DFT results

4H-carborundum, Oᵢ-Sc_Si pair, 4H polytype, charge 0, spin 1/2, on the quasi-cubic site of Si, about Cs symmetry, nucleus: C with 4 Si at 1.88 to 1.89 Å, 2.87 Å from the atom with the most spin, mean of 2 alike by HSE06 hybrid DFT → ¹³C Fermi contact term a 20.9 MHz, b(¹³C) (where A∥ = a + 2b) 4.63 MHz, ∫(ρ↑ − ρ↓) dV over the atom's Voronoi cell 0.042 electrons, s-projected spin magnetization within the atom's PAW sphere 0.004 electrons, net p-electron spin within the atom's projector augmented-wave sphere 0.024 electrons
cubic diamond (carbon), Mg_C-Al_C pair, charge +1, spin 1, about C3v symmetry, nucleus: C with 4 C at 1.51 to 1.55 Å, 1.51 Å from the atom with the most spin, mean of 6 alike by PBEsol on HSE06 geometries → ¹³C Fermi contact term a -3.67 MHz, b(¹³C) (where A∥ = a + 2b) 1.48 MHz, ∫(ρ↑ − ρ↓) dV over the atom's Voronoi cell 0.017 electrons